Calculated properties

compound & symmetry & functional & result \\
\hline
monoclinic ordered BaFeRhAs1.5P0.5 & C2 & r2SCAN & density of states N(E) averaged over approximately E_F ± 0.2 eV 0.445 states/eV per atom \\
tetragonal Nb7Pt & P4/mmm & HSE06 & density of states N(E) averaged over approximately E_F ± 0.2 eV 0.563 states/eV per atom; modulus of rigidity (Hill average) 76.47 GPa; VRH Young's modulus 203.8 GPa; elastic stiffness constant C11 319.2 GPa; elastic stiffness constant C12 150.1 GPa; elastic stiffness constant C13 141.3 GPa \\